First-principles data

the B-for-Si substitution in layer 1 of a-Ti0.50(Si,Ge)0.50/Si0.5Ge0.5 interface sample 13 (site 1, NN: 2 Ge + 2 Si) was studied in a tunnelling model on HSE06 + spin-orbit coupling, where its log base 10 of the area-specific contact resistance in Ω cm² equals -8.90.
Within a tunnelling model on HSE06 + spin-orbit coupling, Ga_Si at the a-Ti0.50Si0.50/Si interface (wide sample 3, layer 2, site 6, nearest neighbors: 2 Ti, 4 Si) is found to have a log base 10 of the area-specific contact resistance in Ω cm² of -8.19.